| Crystal | Case | Functional | Remark | Bromine–titanium bond length [angstrom] | Br(adsorbate)-Si(surface) bond distance [angstrom] | Height above the topmost non-hydrogen atom of the adsorbate-free surface [angstrom] |
|---|---|---|---|---|---|---|
| clean NiSi(010) slab (Miller indices referred to the Pnma cell with b shortest) | Br atom (in Br3Ti; bonded to Ti, and to Si of the surface) of reacted TiBr4 (split into Br3Ti (on Ni and Si) and Br (on Si)), adsorbate coverage of 0.89 per nm² | r²SCAN+rVV10 | the thin slab distorts; the surface is metastable, as it has a lower form; other products may be lower | 2.72 | 2.46 | 2.2 |